{"compound": "Ti4Nb2GaAlH2", "space_group": "I4/mmm", "system": "(103) slab", "method": "PBEsol", "γ_surf [J/m^2]": 2.3}
{"compound": "Sr2AgHgCdV3O12", "space_group": "Ibca", "system": "(001) slab", "method": "r2SCAN", "remark": "may be polar", "γ_surf [J/m^2]": 0.8}
{"compound": "GdTa7O19", "space_group": "P-6c2", "system": "(10-11) slab", "method": "r2SCAN", "γ_surf [J/m^2]": 1.3}
{"compound": "Li2NiPt3", "space_group": "P-62m", "system": "(11-21) slab", "method": "r2SCAN", "γ_surf [J/m^2]": 1.5}
{"compound": "CaLaAgS3", "space_group": "Pnma", "system": "(213) slab", "method": "r2SCAN", "γ_surf [J/m^2]": 0.7}
{"compound": "(C2H6)(CH4)(HCl)2(PCl2F)", "space_group": "P-1", "system": "(2-10) slab", "method": "r2SCAN+rVV10", "γ_surf [J/m^2]": 0.1}
{"compound": "Tl2CdSiTe4", "space_group": "I-42m", "system": "(110) slab", "method": "r2SCAN", "γ_surf [J/m^2]": 0.1}
{"compound": "Ge3Te2Se", "space_group": "P3m1", "system": "(0001) surface", "method": "r2SCAN+rVV10", "remark": "may be polar", "γ_surf [J/m^2]": 0.4}